formula & system & theory & work function Φ [eV] \\
\hline
titanium tin sulfide (TiSn$_2$S$_6$) & vanadium-for-Sn substitution in a sheet, dopant: V, 12.5% & r2SCAN & 6.5 \\